Simulation summary

reaction Ru(EtCp)(dmpd)* + O* → Ru(cyclo[C(CH2CH3)CCHCHCH])(dmpd)* + OH* on Ru(10-15), dmpd: 2,4-dimethylpentadienyl by harmonic transition-state theory on r²SCAN+rVV10//rev-vdW-DF2 (remark: the same calculation in rev-vdW-DF2 missed its lab check on barriers; the barrier may be far too high, as the path may not begin at the reactant's lowest pose) → log10 of the forward rate constant in s⁻¹ at 200 °C, per site at unit coverages -2.0, log10 of the forward rate constant in s⁻¹ at 300 °C, per site at unit coverages 0.6
reaction NiCp(NO)* → Ni(Cp)* + NO* on Al/Ni-terminated NiAl(110) precovered with 3.0 (Cp) per nm², 1.64 nm² cell by harmonic transition-state theory on optB88-vdW//rev-vdW-DF2 (remark: the same calculation in rev-vdW-DF2 missed its lab check on clean surfaces' barriers; may be too fast, as any rise to the separated fragments isn't counted) → log10(k1/s⁻¹), forward step, T = 200 °C 4.1, log10(k1/s⁻¹), forward step, T = 300 °C 5.6, log10(k1/s⁻¹), forward step, T = 400 °C 6.8
CH2OH* → CHOH* + H* step on ZrSi2(021) with Si termination and axes c < a < b by harmonic transition-state theory on r²SCAN+rVV10//rev-vdW-DF2 (remark: the same calculation in rev-vdW-DF2 missed its lab check on barriers) → log10(k1/s⁻¹), forward step, T = 200 °C 0.2, log10(k1/s⁻¹), forward step, T = 300 °C 2.4, log10(k1/s⁻¹), forward step, T = 400 °C 3.9, log10 of the reverse rate constant in s⁻¹ at 300 °C, per site at unit coverages 5.3
NH3* decomposition to NH2* + H* over Mo(110) in the presence of coadsorbed ethylcyclopentadienyl (EtCp) at 2.3 nm⁻², 1.75 nm² cell by harmonic transition-state theory on r²SCAN+rVV10//rev-vdW-DF2 (remark: the same calculation in rev-vdW-DF2 missed its lab check on clean surfaces' barriers) → log10(k1/s⁻¹), forward step, T = 200 °C 8.0, log10(k1/s⁻¹), forward step, T = 300 °C 8.9, log10(k1/s⁻¹), forward step, T = 400 °C 9.5, log10 of the reverse rate constant in s⁻¹ at 300 °C, per site at unit coverages -3.2
the reaction WO(C2H5)F3* + H* → WOF3* + C2H6* on W(110) by harmonic transition-state theory on optB88-vdW//rev-vdW-DF2 (remark: the same calculation in rev-vdW-DF2 missed its lab check on barriers) → log10 of the forward rate constant in s⁻¹ at 200 °C, per site at unit coverages 1.1, log10 of the forward rate constant in s⁻¹ at 300 °C, per site at unit coverages 3.3, log10 of the forward rate constant in s⁻¹ at 400 °C, per site at unit coverages 4.9, log10 of the reverse rate constant in s⁻¹ at 300 °C, per site at unit coverages -0.8
reaction Ni(acac)2* → Ni(acac)* + acac* on Ni/Si-terminated NiSi(111) precovered with 2.6 N(CH3)2 per nm², 1.54 nm² cell, acac: acetylacetonate by harmonic transition-state theory on r²SCAN+rVV10//rev-vdW-DF2 (remark: the same calculation in rev-vdW-DF2 missed its lab check on clean surfaces' barriers; the layer rearranges into a higher form than its reference, and a lower one may exist; an adsorbed state may be short-lived; a lower path may have been missed; may be too fast, as any rise to the separated fragments isn't counted; DFT didn't follow the whole path) → log10(k1/s⁻¹), forward step, T = 200 °C 13.0, log10(k1/s⁻¹), forward step, T = 300 °C 13.1, log10(k1/s⁻¹), forward step, T = 400 °C 13.1
AlCl2* → AlCl* + Cl* on the Al-terminated Ni2Al3(10-11) surface by harmonic transition-state theory on rev-vdW-DF2 (remark: this method missed its lab check on barriers) → log10(k1/s⁻¹), forward step, T = 200 °C 10.6, log10(k1/s⁻¹), forward step, T = 300 °C 10.9, log10(k1/s⁻¹), forward step, T = 400 °C 11.2, log10 of the reverse rate constant in s⁻¹ at 300 °C, per site at unit coverages 6.4
reaction Al(N(CH3)2)* → Al* + N(CH3)2* on Al/Rh-terminated RhAl(110) precovered with 5.9 P per nm², 1.01 nm² cell by harmonic transition-state theory on optB88-vdW//rev-vdW-DF2 (remark: the same calculation in rev-vdW-DF2 missed its lab check on clean surfaces' barriers; the surface itself rearranges; the barrier may be too high, as the path starts above the reactants' lowest state) → log10(k1/s⁻¹), forward step, T = 200 °C -2.2, log10(k1/s⁻¹), forward step, T = 300 °C 0.5, log10(k1/s⁻¹), forward step, T = 400 °C 2.5, log10 of the reverse rate constant in s⁻¹ at 300 °C, per site at unit coverages 9.6
reaction O2* → 2 O* on Al/Cu-terminated θ-CuAl2(101) by harmonic transition-state theory on r²SCAN+rVV10//rev-vdW-DF2 (remark: the same calculation in rev-vdW-DF2 missed its lab check on barriers; it probably has a faster way to split) → log10(k1/s⁻¹), forward step, T = 200 °C 11.9, log10(k1/s⁻¹), forward step, T = 300 °C 12.1, log10(k1/s⁻¹), forward step, T = 400 °C 12.3, log10 of the reverse rate constant in s⁻¹ at 300 °C, per site at unit coverages -34.8, reactive sticking coefficient at 300 °C (log10) 0.0
SiH4* dissociation to SiH3* + H* over Si-terminated HfSi(210) (lattice constants b < c < a) by harmonic transition-state theory on RPBE//rev-vdW-DF2 → log10(k1/s⁻¹), forward step, T = 200 °C 11.3, log10(k1/s⁻¹), forward step, T = 300 °C 11.7, log10(k1/s⁻¹), forward step, T = 400 °C 11.9, log10 of the reverse rate constant in s⁻¹ at 300 °C, per site at unit coverages 11.9, reactive sticking coefficient at 300 °C (log10) -0.2
elementary step CpAl(CH3CH(CH2)CH3)2* → CpAl(CH3CH(CH2)CH3)* + CH3CH(CH2)CH3* over CoAl(110) with mixed Al/Co termination by harmonic transition-state theory on RPBE//rev-vdW-DF2 (remark: an adsorbate's ring lies on the surface, and has nearly left its metal) → log10(k1/s⁻¹), forward step, T = 200 °C 8.3, log10(k1/s⁻¹), forward step, T = 300 °C 9.0, log10(k1/s⁻¹), forward step, T = 400 °C 9.6
NbCl5* → NbCl4* + Cl* on Nb-precovered, Si-terminated NbSi2(10-12) (16.9 Nb/nm²), 1.53 nm² cell by harmonic transition-state theory on rev-vdW-DF2 (remark: this method missed its lab check on clean surfaces' barriers; the surface itself rearranges; the layer rearranges into a lower form than its reference; an adsorbed state may be short-lived; it may split as it lands; counts from the reactant's rearranged layer; the top may be too high, as its layer is in a higher form than the reactant's; the layer is metastable; only an estimate, as no saddle converged; may be too fast, as any rise to the separated fragments isn't counted) → log10(k1/s⁻¹), forward step, T = 200 °C 12.0, log10(k1/s⁻¹), forward step, T = 300 °C 12.0, log10(k1/s⁻¹), forward step, T = 400 °C 12.1
NHNH_ad → 2 NH_ad on Ir(100) by harmonic transition-state theory on r²SCAN+rVV10//rev-vdW-DF2 (remark: the same calculation in rev-vdW-DF2 missed its lab check on barriers) → log10(k1/s⁻¹), forward step, T = 200 °C 7.6, log10(k1/s⁻¹), forward step, T = 300 °C 8.6, log10(k1/s⁻¹), forward step, T = 400 °C 9.4, log10 of the reverse rate constant in s⁻¹ at 300 °C, per site at unit coverages 1.7, reactive sticking coefficient at 300 °C (log10) 0.0
the reaction Al(CH3CH(CH2)CH3)I2* → Al(CH3CH(CH2)CH3)I* + I* on Al/Cu-terminated η2-CuAl(001) (axes b < c < a) by harmonic transition-state theory on rev-vdW-DF2 (remark: this method missed its lab check on barriers; no saddle was found on the path) → log10(k1/s⁻¹), forward step, T = 200 °C 9.6, log10(k1/s⁻¹), forward step, T = 300 °C 10.4, log10(k1/s⁻¹), forward step, T = 400 °C 11.0, log10 of the reverse rate constant in s⁻¹ at 300 °C, per site at unit coverages 11.8, reactive sticking coefficient at 300 °C (log10) 0.0
the reaction cyclo[C(CHCHO)CHCHCHCH]* + O* → cyclo[C(CHCO)CHCHCHCH]* + OH* on Rh(100) by harmonic transition-state theory on RPBE//rev-vdW-DF2 → log10 of the forward rate constant in s⁻¹ at 200 °C, per site at unit coverages 1.6, log10 of the forward rate constant in s⁻¹ at 300 °C, per site at unit coverages 3.5, log10 of the forward rate constant in s⁻¹ at 400 °C, per site at unit coverages 4.8, log10 of the reverse rate constant in s⁻¹ at 300 °C, per site at unit coverages 2.6
SiClI3* dissociation to SiClI2* and I* on Mo/Si-terminated t-MoSi2(110) by harmonic transition-state theory on rev-vdW-DF2 (remark: this method missed its lab check on barriers; the barrier may be too low, as DFT didn't follow the whole path) → log10(k1/s⁻¹), forward step, T = 200 °C 9.1, log10(k1/s⁻¹), forward step, T = 300 °C 9.7, log10(k1/s⁻¹), forward step, T = 400 °C 10.1, log10 of the reverse rate constant in s⁻¹ at 300 °C, per site at unit coverages 2.3, reactive sticking coefficient at 300 °C (log10) 0.0
SiH2Cl2* → SiH2Cl* + Cl* on Co-precovered, Si-terminated CoSi2(111) (5.4 Co/nm²), 1.12 nm² cell by harmonic transition-state theory on r²SCAN+rVV10//rev-vdW-DF2 (remark: the same calculation in rev-vdW-DF2 missed its lab check on clean surfaces' barriers; may include the slab's own magnetism; an adsorbed state may be short-lived; it may split as it lands; the barrier may be far too high, as the path may not begin at the reactant's lowest pose; the program warned about an electronic state) → log10(k1/s⁻¹), forward step, T = 200 °C -7.8, log10(k1/s⁻¹), forward step, T = 300 °C -4.2, log10(k1/s⁻¹), forward step, T = 400 °C -1.6
Si3H8* dissociation to SiH3SiH2* and SiH3* on the Si-terminated TaSi2(10-12) surface at a precoverage of 7.9 Br nm⁻², 1.53 nm² cell by harmonic transition-state theory on optB88-vdW//rev-vdW-DF2 (remark: the same calculation in rev-vdW-DF2 missed its lab check on clean surfaces' barriers; the surface itself rearranges; an adsorbed state may be short-lived; it may split as it lands; the layer has a lower arrangement that the search missed; the layer rearranges into a higher form than its reference, and a lower one may exist; may include a further rebuilding of the surface; only an estimate, as no saddle converged) → log10(k1/s⁻¹), forward step, T = 200 °C -19.0, log10(k1/s⁻¹), forward step, T = 300 °C -13.9, log10(k1/s⁻¹), forward step, T = 400 °C -10.3
reaction Al(N(CH3)2)(Cp)* → Al(Cp)* + N(CH3)2* on Al-terminated D023-ZrAl3(110) by harmonic transition-state theory on optB88-vdW//rev-vdW-DF2 (remark: the same calculation in rev-vdW-DF2 missed its lab check on barriers) → log10(k1/s⁻¹), forward step, T = 200 °C 5.3, log10(k1/s⁻¹), forward step, T = 300 °C 6.8, log10(k1/s⁻¹), forward step, T = 400 °C 7.8, log10 of the reverse rate constant in s⁻¹ at 300 °C, per site at unit coverages 5.8
Hf(NH2)I3* + H* → Hf(NH2)I2* + HI* on HfN(100) (Hf/N termination) by harmonic transition-state theory on RPBE//rev-vdW-DF2 (remark: freeing the products takes more than this barrier; a reactant or product has no intact minimum) → log10 of the forward rate constant in s⁻¹ at 200 °C, per site at unit coverages -15.3, log10 of the forward rate constant in s⁻¹ at 300 °C, per site at unit coverages -10.2, log10 of the forward rate constant in s⁻¹ at 400 °C, per site at unit coverages -6.7
Si2Cl6* → SiCl2SiCl3* + Cl* over Si-terminated C54-TiSi2(111) in the presence of 8.8 Cl per nm², 1.36 nm² cell by harmonic transition-state theory on RPBE//rev-vdW-DF2 (remark: the surface itself rearranges; the layer rearranges into a lower form than its reference; the layer has a lower arrangement that the search missed; counts from the reactant's rearranged layer; the search may have missed a lower arrangement of the layer; may include a further rebuilding of the surface; may be too fast, as any rise to the separated fragments isn't counted; the reactant is unbound in this method, so this means little) → log10(k1/s⁻¹), forward step, T = 200 °C -20.1, log10(k1/s⁻¹), forward step, T = 300 °C -14.4, log10(k1/s⁻¹), forward step, T = 400 °C -10.4
RuO3(OH)* dissociation to RuO4* + H* on the RuAl(110) surface exposing both Al and Ru by harmonic transition-state theory on r²SCAN+rVV10//rev-vdW-DF2 (remark: the same calculation in rev-vdW-DF2 missed its lab check on barriers; the slab's lower magnetic state isn't used) → log10(k1/s⁻¹), forward step, T = 200 °C 4.4, log10(k1/s⁻¹), forward step, T = 300 °C 5.9, log10(k1/s⁻¹), forward step, T = 400 °C 6.9, log10 of the reverse rate constant in s⁻¹ at 300 °C, per site at unit coverages -1.1
reaction MoH2Cp2* → MoH2(cyclo[CCHCHCHCH])(Cp)* + H* on Mo/N-terminated β-Mo2N(001) by harmonic transition-state theory on r²SCAN+rVV10//rev-vdW-DF2 (remark: the same calculation in rev-vdW-DF2 missed its lab check on barriers; an adsorbate's ring lies on the surface, and has nearly left its metal; it probably has a faster way to split) → log10(k1/s⁻¹), forward step, T = 200 °C 8.2, log10(k1/s⁻¹), forward step, T = 300 °C 9.0, log10(k1/s⁻¹), forward step, T = 400 °C 9.5, log10 of the reverse rate constant in s⁻¹ at 300 °C, per site at unit coverages 5.3
reaction CoCp(CO)2* → Co(CO)2* + (Cp)* on Co(0001) by harmonic transition-state theory on r²SCAN+rVV10//rev-vdW-DF2 (remark: the same calculation in rev-vdW-DF2 missed its lab check on barriers; its magnetic state may differ from rev-vdW-DF2's; the path may rise further; only an estimate, as no saddle converged) → log10(k1/s⁻¹), forward step, T = 200 °C 0.4, log10(k1/s⁻¹), forward step, T = 300 °C 2.6, log10(k1/s⁻¹), forward step, T = 400 °C 4.2, log10 of the reverse rate constant in s⁻¹ at 300 °C, per site at unit coverages 1.5, reactive sticking coefficient at 300 °C (log10) 0.0